Simulation summary

Ti₂ZrYSi₂ (P4/nmm), He at an interstitial site | DFT (r2SCAN) | binding energy for single-He insertion -1.26 eV | V(host + one He atom) − V(host) 4.6 Å^3
Al₃Zr₄C₆ (R3m), He at an interstitial site | DFT (PBE) | binding energy for single-He insertion -2.17 eV | V(host + one He atom) − V(host) 3.7 Å^3 | He-induced change in net cell magnetic moment (one atom added) 0.00 μ_B
Sn₂Nb₄ZrSi (I4/mcm), He at an interstitial site | DFT (PBEsol) | binding energy for single-He insertion -2.95 eV | V(host + one He atom) − V(host) 6.2 Å^3 | He-induced change in net cell magnetic moment (one atom added) 0.00 μ_B
TiNb3Ni12 (Pmm2), interstitial He | DFT (r2SCAN) | binding energy for single-He insertion -4.12 eV | V(host + one He atom) − V(host) 7.8 Å^3 | He-induced change in net cell magnetic moment (one atom added) 0.00 μ_B